{"formula": "tetragonal Al-Mn-Pd compound AlMnPd6", "sg": "P4/mmm", "xc": "r2SCAN", "wavenumber of the lowest-lying optical phonon at the Brillouin zone centre (negative if imaginary) [cm⁻¹]": 34.95}
{"formula": "monoclinic hafnium titanium silicide (HfTi2Si3)", "sg": "C2/c", "xc": "PET-OMat-S (machine-learned potential)", "wavenumber of the lowest-lying optical phonon at the Brillouin zone centre (negative if imaginary) [cm⁻¹]": 117.3}
{"formula": "cubic CaGeSe2", "sg": "Fd-3m", "xc": "vdW-DF3-opt2", "wavenumber of the lowest-lying optical phonon at the Brillouin zone centre (negative if imaginary) [cm⁻¹]": 17.66}
{"formula": "monoclinic tantalum tungsten nitride (Ta5W3N6)", "sg": "C2/m", "xc": "PET-OMat-S (machine-learned potential)", "wavenumber of the lowest-lying optical phonon at the Brillouin zone centre (negative if imaginary) [cm⁻¹]": -112.9}
{"formula": "cubic Nb-Ni-Co compound NbNi4Co", "sg": "F-43m", "xc": "PET-OMat-S (machine-learned potential)", "wavenumber of the lowest-lying optical phonon at the Brillouin zone centre (negative if imaginary) [cm⁻¹]": 62.74}
{"formula": "monoclinic Al5P3As2", "sg": "C2", "xc": "GFN1-xTB (tight binding)", "wavenumber of the lowest-lying optical phonon at the Brillouin zone centre (negative if imaginary) [cm⁻¹]": 103.2}
{"formula": "rhombohedral TlHF2", "sg": "R-3m", "xc": "HSE06", "wavenumber of the lowest-lying optical phonon at the Brillouin zone centre (negative if imaginary) [cm⁻¹]": 62.27}
{"formula": "C15 Co2Zr", "sg": "Fd-3m", "case": "+0.5% biaxial strain in the (001) plane", "xc": "r2SCAN", "wavenumber of the lowest-lying optical phonon at the Brillouin zone centre (negative if imaginary) [cm⁻¹]": 112.8}